LDA (VWN) run on Hf3UN4 [Pm-3m, No. 221] (remark: doubtful: it includes the strain energy of another functional's geometry) finished: mixing energy relative to UN and HfN in the Fm-3m structure = -12.93 meV/atom